hexagonal YCuO₂(101̄0)/orthorhombic CaH₂(001) interface; r2SCAN+rVV10 with HSE06 band edges; VBO (film − the substrate) 0.494 eV; CBO (film − the substrate) 0.293 eV
orthorhombic ScAlN₂(010) [wurtzite (10-10)]/rhombohedral Ba₂BiSbO₆(112̄0) interface; r2SCAN+rVV10 with HSE06 band edges; VBO (film − the substrate) 0.0659 eV; CBO (film − the substrate) 1.57 eV
cubic AlAs(110)/cubic BaSnO₃(100) interface, lattice match 2; r2SCAN+rVV10 with HSE06 band edges; VBO (film − the substrate) 2.58 eV; CBO (film − the substrate) 1.98 eV
P-3m1 MgO2H2(0001) on C2/m Ga4GeO8(201), fit 2; r2SCAN+rVV10 with HSE06 band edges; VBO (film − the substrate) 1.03 eV; CBO (film − the substrate) 3.32 eV
P-4m2 Si3Ge(112) [diamond structure (110)] on Ia-3 Dy2O3(110); r2SCAN+rVV10 with HSE06 band edges (remark: 4f levels left out); VBO (film − the substrate) 3.56 eV; CBO (film − the substrate) -1.11 eV
orthorhombic Ge₂ON₂(100)/cubic SiGe(110) interface, lattice match 2; r2SCAN+rVV10 with HSE06 band edges; VBO (film − the substrate) -2.42 eV; CBO (film − the substrate) 1.03 eV
P63mc MgTe(11-20) on F-43m GaP(100); r2SCAN+rVV10 with HSE06 band edges; VBO (film − the substrate) -0.575 eV; CBO (film − the substrate) 0.325 eV
orthorhombic BaGeO₃(001)/hexagonal BN(0001) interface; r2SCAN+rVV10 with HSE06 band edges; VBO (film − the substrate) -0.906 eV; CBO (film − the substrate) -0.918 eV
chalcopyrite MgGeAs₂(100)/cubic Si(110) interface, lattice match 3; r2SCAN+rVV10 with HSE06 band edges; VBO (film − the substrate) -0.129 eV; CBO (film − the substrate) 0.268 eV
trigonal BaMg₂Sb₂(101̄1)/orthorhombic BaSiN₂(010) interface; r2SCAN+rVV10 with HSE06 band edges; VBO (film − the substrate) 0.937 eV; CBO (film − the substrate) -2.03 eV
hexagonal Al₅C₃N(0001)/hexagonal ZnO(112̄0) interface, lattice match 3; r2SCAN+rVV10 with HSE06 band edges; VBO (film − the substrate) 1.53 eV; CBO (film − the substrate) 1.31 eV
hexagonal MoTe₂(0001)/orthorhombic BaGeO₃(001) interface; r2SCAN+rVV10 with HSE06 band edges; VBO (film − the substrate) 1.93 eV; CBO (film − the substrate) -2.37 eV
tetragonal Ca₄As₂O(001)/orthorhombic GeS(100) interface; r2SCAN+rVV10 with HSE06 band edges; VBO (film − the substrate) 0.363 eV; CBO (film − the substrate) 0.534 eV
R-3m RbLuO2(10-14) on P21/m ZrS3(001); r2SCAN+rVV10 with HSE06 band edges; VBO (film − the substrate) 0.969 eV; CBO (film − the substrate) 4.17 eV
Cmc21 Si2N2O(110) on F-43m AlP(110); r2SCAN+rVV10 with HSE06 band edges; VBO (film − the substrate) -1.33 eV; CBO (film − the substrate) 3.06 eV
cubic BN(100)/tetragonal BaSrTi₂O₆(110) [perovskite (100)] interface; r2SCAN+rVV10 with HSE06 band edges; VBO (film − the substrate) 1.38 eV; CBO (film − the substrate) 3.87 eV